We ran SOGGA11-X on InGa4As5 (I-4m2) (on the lattice of InGa4P5) and found that its calculated band gap is 3.51 eV. Measurements on Ga0.8In0.2As (alloy, F-43m) find a band gap of 1.13 eV (film, 300 K, direct; epitaxial single crystal on (100) GaAs, n = 1e17-1e18 cm-3, electroreflectance). We ran r²SCAN on Ag4Zn2Si2Se3S5 (#1) (+1.5% uniaxial strain along [100]) and found that its lattice constant a is 6.600 Å, its lattice constant b is 6.706 Å, its lattice constant c is 8.018 Å, its density is 4.753 g/cm³, its mean distance to the nearest neighbour is 2.293 Å and its shortest distance from Ag to its first shell of neighbours is 2.520 Å. We ran SCAN0 on PbSnSSe (#166) and found that its calculated smallest direct gap is 0.855 eV. When ordered Mg0.5Zn0.5S (#156) (+1% uniaxial strain along [1-100]) is calculated with vdW-DF-cx, the volume is 21.7 Å³/atom.